DFT results

PET-OMat-S (machine-learned potential) run on ordered LaCo₂BSi₀.₅Ge₀.₅ (Amm2, No. 38) finished: E_f = -0.52 eV/atom
r2SCAN meta-GGA run on MgPb₃S₄ (C2/m, No. 12) finished: E_f = -0.90 eV/atom
WC run on CuAl2-type Fe₂B (remark: doubtful: it includes the strain energy of another functional's geometry) finished: E_f = -0.33 eV/atom; vs expt.: formation enthalpy = -71.13 kJ/mol (298 K)
DFT (PBEsol) run on CsCuSi₂ (P4₂/mmc, No. 131) finished: E_f = 0.63 eV/atom